Computed values

## TiInTlKCl₆ (space group R3)
PBEsol results
calculated E_g: 0.0 eV

## Rh₃Zr₃Hf₂ (space group Immm)
r2SCAN results
calculated E_g: 0.0 eV

## AlFe₃ (space group I4/mmm), (100) facet, slab thickness = 10.0 Å
HISS results
calculated E_g: 0.0 eV
experimental value: bulk AlFe3 (Fm-3m): band gap 0 eV (metallic, no gap)

## ordered TaW₀.₂Mo₀.₈ (space group P4/mmm), (110) facet, slab thickness = 6.8 Å
HSE06 results
calculated E_g: 0.0 eV

## ScRbGeBr₆ (space group P312), (11-20) facet, slab thickness = 3.5 Å
HSE06 results
calculated E_g: 3.7 eV

## CuBiO2 (space group C2/m)
AM05 results
calculated E_g: 1.0 eV

## Ca₄Sr₄Si₃Ge (space group I4mm)
HSE03 results
calculated E_g: 0.7 eV

## LaSeCl (space group Pnma), (100) surface, 11.3 Å film
r2SCAN results
calculated E_g: 1.7 eV

## ordered Zr₀.₅Ti₁.₅B (space group Cm)
HISS results
calculated E_g: 0.0 eV

## Hf2FeIn (space group P4/mmm), (110) surface, 8.6 Å film
HISS results
calculated E_g: 0.0 eV

## Sc₄SiTe₃ (space group I4/mmm), (100) facet, slab thickness = 14.2 Å
HSE06 results
calculated E_g: 0.0 eV

## Mo₃W₂Ta₃ (space group Immm), (010) facet, slab thickness = 9.0 Å
PBEsol results
calculated E_g: 0.0 eV

## Ir5Rh4 (space group Immm)
PBEsol results
calculated E_g: 0.0 eV

## SrAuAs (space group P-6m2), (11-20) surface, 8.9 Å film
HSE06 results
calculated E_g: 0.7 eV

## Ru₆WTi₅ (space group Immm), (001) facet, slab thickness = 6.5 Å
PBEsol results
calculated E_g: 0.0 eV

## half-Heusler PtTiGe
PBEsol+DMFT results
calculated E_g: 0.9 eV